According to r2SCAN, Hf₄RuIr₃ [I4/mmm] has a mean Hf Bader volume of 12.5 Å3, a mean Ru Bader volume of 19.6 Å3 and a mean Ir Bader volume of 23.2 Å3.
At the r2SCAN level, Ta₄CoRh₅ [P-1] shows a mean Ta Bader volume of 13.4 Å3, a mean Co Bader volume of 12.8 Å3 and a mean Rh Bader volume of 16.7 Å3.